DFT results

formula  case  method  shortest Ce–Si separation, defect charge 0 [Å]  displacement of Ce from the lattice site in charge state 0 [Å]
zinc-blende GeSi  Ce dopant on a Ge site  hybrid DFT (HSE06)  2.78  1.20